Computed values

## magnesium zeolitic imidazolate framework with fluorine in the 2,4,5-positions
Our DFT code (PBE-D4) results
index of refraction (n): 1.256
static dielectric constant: 1.87
theoretical density: 1.03 g/cc

## NC–Si–O–Si–Br dimer structure strained by +0.5%
VASP (PBE, initial state) results
N 1s binding energy shift: -0.77 eV
Si 2p core-level shift of the left atom: 0.80 eV

## LiInO2 (Pna21, orthorhombic)
r2SCAN+rVV10 results
atomic volume: 12.5 A^3/atom

## BiIO6 (02-21) surface (R3, rhombohedral)
band alignment in G0W0 (on r2SCAN's bands) results
ionization energy (G0W0): 8.91 eV
E_vac − E_CBM (G0W0, most stable face): 6.21 eV

## Sr2(CN2)Cl2 (C2/m)
DFT-r2SCAN results
theoretical density: 3.20 g/cc
E_compound − E_competing phases: -38 meV/atom
crystal binding energy relative to isolated atoms: 5.16 eV atom⁻¹

## MgRhIrSi2 (P4/nmm, tetragonal)
DFT-r2SCAN results
atomic volume: 15.7 A^3/atom

## B1 RbCl
r2SCAN+rVV10 results
EST(h⁺): 0.85 eV
position of the hole polaron level relative to the valence band edge: 2.87 eV
activation energy for hole hopping: 0.27 eV

## ordered LaBr1.5Cl1.5 (P-6, hexagonal)
an estimate of the light of Ce³⁺ (PBEsol ΔSCF and a learned potential's force constants, scaled to measurement) results
estimated Ce³⁺ 5d→4f emission energy: 3.92 eV

## CsCl-type ThTe
DFT-PBE results
calculated E_gap: 0.00 eV

## Ba4AuGaSn2 (001) surface (Amm2, orthorhombic)
r2SCAN+rVV10 results
surface formation energy: 0.38 J/m^2

## BaThSb (I4/mmm)
r2SCAN+rVV10 results
calculated E_gap: 0.00 eV

## Pd(100)|MgO|NiO|NiO at −1% strain
Our DFT code (r2SCAN) results
E_vac − EF: 3.99 eV
energy of ordering: 127 meV
overlayer stress: -23.0 N/m
ideal work of separation: 1.06 J/m^2

## Ca6MoH12 (R-3, rhombohedral)
r2SCAN+rVV10 results
atomic volume: 12.7 A^3/atom

## TiNiSb (F-43m)
DFT-r2SCAN results
total magnetic moment per atom: 0.00 μB per atom

## Ga-doped GeSi (10% Si, [Ga] = 10^20.1 cm⁻³) grown at 800 °C
Our DFT code (r2SCAN) results
log₁₀ of the valence-band hole concentration in cm⁻³: 20.10
log₁₀ of the solute saturation concentration in cm⁻³: 20.86
supersaturation Δμ: -0.527 eV

## PuNi2Al (R-3m)
DFT-r2SCAN results
theoretical density: 10.24 g/cc
crystal binding energy relative to isolated atoms: 4.32 eV atom⁻¹
electronic DOS g(EF): 0.485 per eV per atom

## PbZn4Cl12 (0001) surface (P312, trigonal)
band alignment in G0W0 (on r2SCAN's bands) results
ionization energy (G0W0): 9.58 eV
E_vac − E_CBM (G0W0, most stable face): 6.04 eV

## ScV2Al20 (Fd-3m, cubic)
DFT-r2SCAN results
total magnetic moment per atom: 0.00 μB per atom

## SnSe, doped with 10^18.5 cm⁻³ Na, grown at 300 °C with anion share 1 and 10^−2 bar of hydrogen, annealed at 250 °C
Our DFT code (r2SCAN) results
remark: in holes, at the solubility limit
log₁₀(doping limit/cm⁻³): 19.93

## GaAs with Zn impurities at 10^20.7 cm⁻³, grown at 1000 °C under conditions corresponding to 0.75 on a scale from anion-poor (0) to anion-rich (1)
HSE (33% exact exchange) defect energies in mass action results
log₁₀ of the valence-band hole concentration in cm⁻³: 20.53
supersaturation Δμ: 0.187 eV

## Mg2IrH7 (Fm-3m, cubic)
DFT-r2SCAN results
theoretical density: 5.60 g/cc
E_compound − E_competing phases: 162 meV/atom
crystal binding energy relative to isolated atoms: 2.91 eV atom⁻¹

## diamond (C) synthesized at 975 °C with boron doping at a level of 10^19 cm⁻³
Our DFT code (r2SCAN) results
log₁₀ of the valence-band hole concentration in cm⁻³: 17.80
log₁₀ of the solute saturation concentration in cm⁻³: 18.96
supersaturation Δμ: 0.0157 eV

## Th2TcCuSb4 (P-4m2, tetragonal)
DFT-PBEsol results
formation energy from the elements: -0.47 eV atom⁻¹

## ScCu3As2 (P-3m1)
the learned potential PET-MAD, at its own relaxed structure and not DFT's results
mean atomic volume of the MLFF-optimized structure: 15.09 A^3/atom
MLFF-predicted E_form after MLFF relaxation: -0.482 eV atom⁻¹
MLIP energy above competing phases (MLIP-relaxed structures): 51 meV/atom